Calculated properties

unsupported (100) nanosheet comprising 6 cationic layers of orthorhombic Pca21-Hf₀.₅Zr₀.₅O₂, polar c axis, alternate Hf and Zr layers, 1 × 2 in-plane cell, bare surfaces, 1 Ca-for-Hf substitution and 1 O vacancy per 51 Å² cell, dopants in the outermost cation plane at the face that had the lower vacuum level before doping | PBEsol on r2SCAN+rVV10 geometries (remark: not checked against measurements) | solution energy (taking up rock-salt CaO and giving off monoclinic HfO2): -0.276 eV per Ca | change on doping in the vacuum-level step (face with the higher vacuum level before doping minus face with the lower vacuum level before doping): 0.67 eV
a free-standing (110) film of 6 cation layers cut from rutile (P42/mnm) TiO2, 2×1 cell, bare, doped with 1 Ca for Ti and 1 O vacancy per 38 Å² cell, dopants in the middle layers | r2SCAN on r2SCAN+rVV10 geometries (remark: not checked against measurements) | solution energy (taking up rock-salt CaO and giving off rutile TiO2): 1.498 eV per Ca | magnitude of the change on doping in the vacuum-level step: 0.37 eV